Computed values

1. Al1 Cu4 Li1 (No. 12), +1% strain applied along the [001] axis: r2SCAN lattice parameter along the a axis 8.196 Å, lattice parameter b 3.529 Å, c lattice constant 5.297 Å, density ρ 6.601 g cm⁻³, average nearest-neighbor distance ⟨dNN⟩ 2.549 Å, shortest Li–neighbor distance in the first coordination shell 2.549 Å
2. Cd1 Pt6 Ti1 (No. 123): PBEsol volume 15.2 A^3/atom
3. LaNiO3 (R-3c): r2SCAN ΔHf -2.50 eV atom⁻¹
4. Al2 Ga1 In3 P1 Sb5 (No. 8): LDA (remark: doubtful: it includes the strain energy of another functional's geometry) ΔHf -0.13 eV atom⁻¹